| crystal | symmetry | system | functional | remark | result | experimental value |
|---|---|---|---|---|---|---|
| face-centered cubic gold | - | neutral vacancy, supercell of 27 atoms | DFT (PBEsol) | doubtful | density of states within about 0.4 eV of the Fermi level 0.349 states/eV per atom | - |
| C1 N1 Ti2 | P4/mmm, tetragonal | - | DFT (PBE) | - | density of states within about 0.4 eV of the Fermi level 0.306 states/eV per atom | - |
| C1 N1 Ta1 W1 | Pmm2, orthorhombic | Bi on the Ta site, 25% Bi doping | r2SCAN meta-GGA | - | density of states within about 0.4 eV of the Fermi level 0.258 states/eV per atom | - |
| Sn3Ge2Si | P3m1 | - | DFT (PBEsol) | - | density of states within about 0.4 eV of the Fermi level 0.148 states/eV per atom | - |
| Nb1 S1 Te1 | P-6m2, hexagonal | Bi on the S site, substitution level 1/8 | vdW-DF2 | - | density of states within about 0.4 eV of the Fermi level 0.803 states/eV per atom | - |
| NiAs-type chromium monotelluride | P63/mmc, hexagonal | - | DFT (PBE) | - | density of states within about 0.4 eV of the Fermi level 0.658 states/eV per atom; spin polarisation near the Fermi level 34.89 %; largest spin moment on one atom 3.319 μB | ordered moment 2.45 μB (NiAs type, for Cr) |
| Al1 N2 Zr1 | P-3m1, trigonal | - | DFT (PBE) | - | density of states within about 0.4 eV of the Fermi level 0.244 states/eV per atom | - |
| ferrous iodide (FeI2) | - | two-dimensional crystal, biaxial strain ε_∥ = +0.5% | DFT (PBEsol) | not the ground state | density of states within about 0.4 eV of the Fermi level 1.010 states/eV per atom; spin polarisation near the Fermi level -91.77 %; largest spin moment on one atom 3.293 μB | - |
| Ti3Nb2CN4 | Cm | W substituting for Nb (next to 2 C and 4 N), 1 in 6 | r2SCAN meta-GGA | - | density of states within about 0.4 eV of the Fermi level 0.387 states/eV per atom | - |
| Au1 Pd1 Pt2 | Pmm2, orthorhombic | - | revPBE | doubtful: the average over energy may be far from the value at the Fermi level itself, and can even change the other way | density of states within about 0.4 eV of the Fermi level 1.193 states/eV per atom | - |
| Pt3 Sc2 Si2 | Pbam, orthorhombic | - | WC | - | density of states within about 0.4 eV of the Fermi level 0.233 states/eV per atom | - |
| Co3 Ge1 Si2 Ti3 | P-6, hexagonal | - | DFT (PBE) | - | density of states within about 0.4 eV of the Fermi level 0.780 states/eV per atom; spin polarisation near the Fermi level 2.40 %; largest spin moment on one atom 0.132 μB; energy of mixing from TiCoGe and TiCoSi in the P-62m structure -6.906 meV/atom | - |
| yttrium hexaboride (YB6) | Pm-3m, cubic | - | r2SCAN meta-GGA | - | density of states within about 0.4 eV of the Fermi level 0.118 states/eV per atom | - |
| Ca1 H3 Ni1 | R-3m, rhombohedral | Mg on the Ca site, substitution level 1/7 | DFT (PBEsol) | - | density of states within about 0.4 eV of the Fermi level 0.161 states/eV per atom | - |
| Mo1 S4 Ti1 | P-6m2, hexagonal | Bi on the S site (next to 3 Ti), substitution level 1/16 | DFT (PBE) | - | density of states within about 0.4 eV of the Fermi level 0.297 states/eV per atom | - |
| SRO (SrRuO3) | Cmcm, orthorhombic | - | DFT-LDA | - | density of states within about 0.4 eV of the Fermi level 0.697 states/eV per atom | - |